Simulation summary

SevenNet-0 (machine-learned potential) predicts that GeTiO4 (Cmmm) has a volume per atom of 10 Å³/atom.

revPBE gives the (001) face of K₂PdF₄ (I4/mmm) (12.8 Å thin film) (remark: doubtful) a surface energy per unit area of 0.2 J/m2.

DFT-PBEsol gives a neutral Li interstitial in NaLiTaNbO6 (R3) (40-atom cell) (remark: doubtful) a total spin moment per cell of 0.000 μ_B and a max. atomic spin moment m_s of 0.000 μ_B.

PBE+D3(BJ) gives a neutral Al vacancy (site 2 of 4) in InAl4Sb5 (Cm) (30-atom cell) a max. atomic spin moment m_s of 0.247 μ_B.

DFT-HSE06 predicts that the (110) surface of half-Heusler LuNiSb (F-43m) (4.4 Å film) has an E_vac − E_VBM of 3.6 eV.

MACE-MPA-0 (machine-learned potential) gives a neutral In vacancy (site 2 of 7) in In7P2As5 (R3m) (42-atom cell, from the pure elements) a formation energy of 2.6 eV.

HSE06@PBE gives the (11-20) face of Mg₂AsI (P3m1) (4.1 Å thin film) a calculated direct band gap of 2.658 eV.

DFT (LDA) predicts that a film, in (11-20) orientation, of AlSb (approx. thickness 11 Å, As instead of the outermost Sb) has an electron affinity χ of 4.2 eV.

DFT-PBEsol gives a neutral indium-site vacancy (VIn) in InGaAlP₃ (Imm2) (30-atom supercell) an average outward breathing displacement of the defect's nearest neighbours of -0.354 angstrom and a maximum atomic displacement in the host lattice of 0.437 angstrom.

rev-vdW-DF2 gives Sb substituting for Pt in PtSeTe (P3m1) (1 in 9) a lattice parameter along the a axis of 3.960 angstrom, a c-axis lattice parameter of 5.129 angstrom, a doped-site bond distance d_avg, averaged over the 6 nearest neighbours of 2.857 angstrom and a change in average atomic volume of 2.468 %.

PET-MAD-S 1.6 (machine-learned potential) gives the (100) face of orthorhombic ZnSiN₂ (13.1 Å thin film) a surface energy per unit area of 2.1 J/m2.

DFT-PBEsol gives the (11-20) face of PbCdSSe (R3m) (6.3 Å thin film) an E_vac − E_VBM of 5.4 eV.